Within r2SCAN, Rb2Ta3S6 [Cmc21] is found to have a minimum Ta–S interatomic distance of 2.47 Å and a minimum Rb–S interatomic distance of 3.20 Å. Within r2SCAN, α-GaPO4 [#152] is found to have an occupation n_4s per Ga atom of 0.5, a barycentre of the filled part of the Ga 4s band referenced to the valence band edge Ev of -7.14 eV, an occupation n_4p per Ga atom of 0.8, a barycentre of the filled part of the Ga 4p band referenced to the valence band edge Ev of -4.37 eV, an occupation n_3p per P atom of 1.0 and a barycentre of the filled part of the P 3p band referenced to the valence band edge Ev of -4.77 eV. Within r2SCAN+U, AgMgCrCl6 [#163] is found to have a Vzz(Cr) of 0.015 ×10²¹ V/m², an EFG asymmetry (Cr) of 0.00, a Cr NQCC (absolute value) of 0.053 MHz, a highest zero-field quadrupole resonance frequency of the Cr nuclei of 0.027 MHz, a Vzz(Cl) of 11.0 ×10²¹ V/m² and an EFG asymmetry (Cl) of 1. Ca2LaRuO6 [#7] was studied in r2SCAN shifted to the HSE06 gap, where its refractive index at 589 nm for light polarized at 57° to a equals 2.27, its refractive index n for 589 nm light polarised at 23° to the c axis equals 2.32 and its refractive index at 589 nm for light polarized along b equals 2.34.